First-principles data

[PBEsol on r2SCAN+rVV10 geometries] isolated slab with 8 metal-atom layers built from bulk ferroelectric Pca21 HfO2 in the (011) orientation, polarization along c, HF adsorbed on both sides, 3 per side per 37 Å² surface cell (remark: not checked against measurements; includes the effect of the field from its faces' net charge; the bare film is only metastable): ΔE per adsorbed HF with respect to the clean film (negative when adsorption is favored) = -1.896 eV
[r2SCAN on r2SCAN+rVV10 geometries] a free-standing (011) film of 8 cation layers cut from polar orthorhombic (Pca21) ZrO2, polar axis c, with 4 H2O taken up on each face and 1 × (H⁺ taken off on the positive face and H⁺ added on the negative face) per 38 Å² cell (remark: not checked against measurements; the bare film is only metastable): H2O adsorption energy per cell relative to the bare film (negative = favorable) = -10.081 eV
[PBEsol on r2SCAN+rVV10 geometries] t-Hf0.5Zr0.5O2 (110) slab in vacuum (P42/nmc, 6 cation layers), indices based on a 3.6 × 3.6 × 5.2 Å unit cell, layered Hf/Zr ordering, 4 adsorbed H2O per face, 26 Å² surface cell (remark: the same calculation in r2SCAN+rVV10 missed its lab check; the bare film is only metastable): ΔE per adsorbed H2O with respect to the clean film (negative when adsorption is favored) = -1.249 eV